[PBEsol] Fe6In2SnPb3 (Imm2) (remark: not the ground state): density of states within about 0.4 eV of the Fermi energy = 0.706 states/eV per atom, spin polarization P close to the Fermi level = -34.35 %, maximum spin magnetic moment on a single atom = 2.043 Bohr magnetons
[r2SCAN+rVV10] Sn4ZrSTe9 (Cm): density of states within about 0.4 eV of the Fermi energy = 0.420 states/eV per atom
[r2SCAN+SOC] TaV2Rh3Ni6 (C2/m), +4.5% equibiaxial strain in (100): density of states within about 0.4 eV of the Fermi energy = 0.944 states/eV per atom
[r2SCAN+D3(BJ)] W3VS6Te2 (Imm2): density of states within about 0.4 eV of the Fermi energy = 0.288 states/eV per atom
[HSE12s] PuB12 (Fm-3m): density of states within about 0.4 eV of the Fermi energy = 0.109 states/eV per atom, spin polarization P close to the Fermi level = 21.15 %, maximum spin magnetic moment on a single atom = 4.239 Bohr magnetons
[PBEsol] Ni3Cd (I4/mmm), magnetic moments reversed on every other (100) plane (remark: doubtful: the run may have ended in a false, metastable or unconverged electronic or spin state): density of states within about 0.4 eV of the Fermi energy = 1.398 states/eV per atom, maximum spin magnetic moment on a single atom = 0.366 Bohr magnetons, relative energy E_rel (FM-initialized state taken as zero) = 3.39 meV per Ni atom
[BEEF-vdW] cobalt metagermanate (CoGeO3) (R32), spin-paired calculation: density of states within about 0.4 eV of the Fermi energy = 0.752 states/eV per atom
[LDA+U] CuInSbTe4 (Imma): density of states within about 0.4 eV of the Fermi energy = 0.587 states/eV per atom
[N12] AuCrTe2 (Cm), fixed AgCrTe2 cell: density of states within about 0.4 eV of the Fermi energy = 0.379 states/eV per atom, maximum spin magnetic moment on a single atom = 2.878 Bohr magnetons
[PBEsol] bismuth iridate pyrochlore, +1.5% equibiaxial strain in (111): density of states within about 0.4 eV of the Fermi energy = 0.348 states/eV per atom, E(ε) − E(0) = 5.499 meV per atom, mean biaxial stress (tension positive) = 4.956 GPa
[HSE06] ordered Cs0.5Rb0.5AgBr3 (P4/mmm), 33% unlike-species pairs, P4/mmm ordering: density of states within about 0.4 eV of the Fermi energy = 0.187 states/eV per atom
[r2SCAN] ordered Hf0.25Zr0.5Ti0.25Te2 (P2/m), at a pressure of 4 GPa: density of states within about 0.4 eV of the Fermi energy = 0.318 states/eV per atom